Experiment gives PtSe2 (1T, P-3m1) a band gap of 0.62 eV (film, bilayer, scanning tunneling spectroscopy).
Task: estimate the rev-vdW-DF2 result for rhombohedral platinum diselenide (R-3m).
Answer: theoretical band gap 0.19 eV

Q: What does PBEsol give for orthorhombic YScB4 (Immm)?
A: The theoretical band gap is 0.00 eV.